Computed values

| crystal | space group | case | functional | remark | result | observed |
|---|---|---|---|---|---|---|
| TaN | P63/mmc | (10-10) surface, 5.1 Å film | DFT-r2SCAN | - | WF 4.48 eV | TaN (phase not stated): work function 4.3 eV (film, approximate, gate metal) |
| B2 CsH | - | (110) face, 13.6-Å-thick slab | DFT-PBE | - | calculated band gap E<sub>g</sub> 2.07 eV | CsH (Fm-3m): band gap 4.4 eV (at zero pressure) |
| ordered Cd<sub>0.5</sub>Mg<sub>0.5</sub>Te | P3m1 | - | DFT-PBEsol | - | volume 33.8 Å3/atom | - |
| alpha-SnS | Pnma | 2D form, N = 2 layers | DFT-r2SCAN | - | electron affinity (EA) 3.20 eV | SnS (Pnma): electron affinity 3.65 eV (single crystal, 300 K, XPS and IPES) |
| PdTaNbSe6 | Cm | sheet, 2 layers | rev-vdW-DF2 | - | WF 5.41 eV | - |
| Ge<sub>2</sub>PbC<sub>3</sub> | P3m1 | neutral O interstitial defect, 24-atom simulation cell, with respect to the elemental phases | MACE-MPA-0 (machine-learned potential) | doubtful: it relaxed to a cell whose proportions differ from the given one's by over 8% | formation energy E<sub>f</sub> -1.50 eV | - |
| MnZnTe<sub>2</sub> | P-3m1 | - | MACE-MPA-0 (machine-learned potential) | - | volume 24.5 Å3/atom | - |
| TiMo<sub>4</sub> | Fmmm | (010) face, 9.0-Å-thick slab | PET-OMAD-S (machine-learned potential) | - | specific surface energy 2.72 J/m² | - |
| BN | P-6m2 | 2D form, N = 2 layers | rev-vdW-DF2 | doubtful: differences from other cells or methods may come from unequal k-meshes, smearings or other settings | electron affinity (EA) 1.71 eV | BN (cubic, F-43m): electron affinity -0.3 eV |
| WTi<sub>3</sub>C<sub>4</sub> | R-3m | neutral C interstitial, 32-atom simulation cell | DFT-PBE | - | density of states N(E) averaged over approximately E<sub>F</sub> ± 0.4 eV 0.296 states/eV per atom | - |
| GeSi<sub>5</sub>C<sub>5</sub>Sn | R3 | B-for-Si substitution (site 2 of 3), sublattice concentration 1/10 | DFT-r2SCAN | - | cell parameter a 5.645 Å; c 16.02 Å; average distance from the dopant site to its 3 nearest neighbors 1.697 Å; change in average atomic volume -2.934 % | - |
| SnSi4 | C2 | - | DFT-r2SCAN | doubtful: it includes the strain energy of another functional's geometry | E<sub>form</sub> 0.09 eV/atom | - |
| orthorhombic PtSi | - | neutral Si vacancy, 32-atom simulation cell | DFT-r2SCAN | - | mean outward NN displacement Δr around the defect -0.001 Å; displacement d<sub>max</sub> of the most displaced host atom 0.161 Å | - |
| Ti<sub>2</sub>NbAl<sub>9</sub> | C2/m | - | DFT (LDA) | - | density of states N(E) averaged over approximately E<sub>F</sub> ± 0.4 eV 0.357 states/eV per atom | - |
| Sc2OSSe | P63mc | - | DFT-PBEsol | - | volume 17.4 Å3/atom | - |
| Zn5S4Te | I-4m2 | - | optB86b-vdW | - | hole effective mass (harmonic mean over directions) 0.464 m_0 | - |
| MgSiO<sub>3</sub> | C2/m | (100) face, 12.3-Å-thick slab | SevenNet-l3i5 (machine-learned potential) | - | specific surface energy 0.14 J/m² | - |
| Mg<sub>2</sub>PtSi | P6<sub>3</sub>/mmc | (10-10) face, 7.4-Å-thick slab | DFT (LDA) | doubtful: it includes the strain energy of another functional's geometry | specific surface energy 1.74 J/m² | - |
| ordered In<sub>0.5</sub>Ga<sub>0.5</sub>Sb | Cm | (010) face, 11.6-Å-thick slab | MACE-MPA-0 (machine-learned potential) | - | specific surface energy 0.27 J/m² | - |
| Hf<sub>2</sub>ZrC<sub>2</sub>N | P2/m | - | DFT-PBE | doubtful: it includes the strain energy of another functional's geometry | ΔH<sub>mix</sub> relative to Hf<sub>2</sub>ZrN<sub>3</sub> (P2/m) and Hf<sub>2</sub>ZrC<sub>3</sub> (P2/m) -58.59 meV/atom | - |
| SrCu<sub>2</sub>N<sub>2</sub> | P2/m | - | DFT-PBEsol | - | minimum atomic pair distance r<sub>min</sub> 1.833 Å | - |
| VOCl | Pmmn | 2D form, 1L | PBE+D3(BJ) | - | E<sub>form</sub> -1.78 eV/atom | - |
| InGa2Sb3 | P3m1 | (11-20) surface, 6.6 Å film | revPBE+D3 | - | ionisation energy 4.39 eV | - |
| hexagonal InN | - | - | DFT-HSE06 | - | calculated band gap E<sub>g</sub> 0.73 eV | band gap 0.69 eV (wurtzite, 0 K) |